Calculated properties

YScGaN3 in Cm, #8, (001)-plane biaxial strain: +3% by DFT (PBEsol) => first-shell N bond distance (max.) 2.638 Å, lattice strain Δd/d0 of the (001) planes -2.258 %
Hf3ZrN2 in Amm2, #38, (100)-plane biaxial strain: +1.5% by DFT (PBE) => first-shell N bond distance (max.) 2.311 Å, lattice strain Δd/d0 of the (100) planes -0.737 %
AlBN2 in Pmma, #51, external pressure of 4.5 GPa by rev-vdW-DF2 => first-shell N bond distance (max.) 1.529 Å, relative change in volume ΔV/V0 -10.44 %
InGa3N4 in Amm2, #38, (010)-plane biaxial strain: -1% by DFT (PBE) => first-shell N bond distance (max.) 2.132 Å, lattice strain Δd/d0 of the (010) planes 0.621 %
GeSi5N8 in Pm, #6, (001)-plane biaxial strain: -1.5% by DFT (PBEsol) => first-shell N bond distance (max.) 1.825 Å, lattice strain Δd/d0 of the (001) planes 1.121 %
Ge2SiN4 in P21/m, #11, (001)-plane biaxial strain: +1% by DFT (LDA) => first-shell N bond distance (max.) 1.851 Å, lattice strain Δd/d0 of the (001) planes -0.786 %
HfZrTiN3 in Imm2, #44, under uniaxial strain of -1.5% in the [100] direction by DFT (PBEsol) => first-shell N bond distance (max.) 2.278 Å, average transverse strain 0.403 %
Ge3Si3N8 in C2, #5, under uniaxial strain of -1.5% in the [001] direction by DFT (PBEsol) => first-shell N bond distance (max.) 1.871 Å, average transverse strain 0.528 %
ScInAlN3 in C2/m, #12, (100)-plane biaxial strain: -2.4% by DFT (LDA) => first-shell N bond distance (max.) 2.442 Å, lattice strain Δd/d0 of the (100) planes 2.169 %
ZrTi2N3 in Immm, #71, (001)-plane biaxial strain: -2% by DFT (r2SCAN) => first-shell N bond distance (max.) 2.233 Å, lattice strain Δd/d0 of the (001) planes 1.356 %
VW2N3 in Amm2 by DFT (r2SCAN) => first-shell N bond distance (max.) 2.178 Å
GeSiN2O in Cm, #8, (001)-plane biaxial strain: -1% by DFT (PBE) => first-shell N bond distance (max.) 1.856 Å, lattice strain Δd/d0 of the (001) planes 0.569 %